DFT-LDA run on Tl6AsPO8 in P3 (remark: doubtful: it includes the strain energy of another functional's geometry) finished: enthalpy of mixing ΔH_mix from the P63 end members Tl₃PO₄ and Tl₃AsO₄ = -0.062 meV/atom